Q: What does r²SCAN give for an In atom (neighbours O at 2.03, 2.09, 2.13, 2.29 and 2.35 Å; nearest metal In at 3.13 Å; 2.31 Å from the defect) at an O vacancy (charge +2; the missing O was bonded to 3 In; nearest metals In at 2.0 Å, In at 2.3 Å, Zn at 3.3 Å, In at 3.3 Å and In at 3.6 Å) in amorphous indium zinc oxide with an atomic In:Zn ratio of 2:1 (remark: not checked against measurements; a learned potential made the glass; the structure isn't a minimum in HSE06; includes a lasting rearrangement of the glass; without the cell's charged background, about 0.2 eV higher per unit of positive charge; with the core hole its sign may differ)?
A: The initial-state In 1s binding-energy shift (relative to its element's mean in the defect-free film) is 0.26 eV and the initial-state In 1s binding-energy shift (relative to the same atom without the defect) is 0.50 eV.

Task: estimate the r²SCAN result for an In atom (neighbours O at 2.10, 2.11, 2.23 and 2.51 Å; H at 1.79 Å; nearest metal In at 3.30 Å; 1.79 Å from the defect) at interstitial H (charge -1; as H on metal; nearest metals In at 1.8 Å, Ga at 2.3 Å, In at 2.9 Å, In at 2.9 Å and In at 3.7 Å) in amorphous 10:1:1 indium-gallium-zinc oxide (remark: not checked against measurements; a learned potential made the glass; usually not the lowest form at this charge; without the cell's charged background, about 0.2 eV higher per unit of positive charge; with the core hole its sign may differ).
Answer: initial-state In 1s binding-energy shift (relative to its element's mean in the defect-free film) -0.07 eV and initial-state In 1s binding-energy shift (relative to the same atom without the defect) -0.29 eV